Computed values

With PBEsol, we obtain for CuGe2NiSc (I-4m2) an atomic volume of 15.0 Å³ per atom.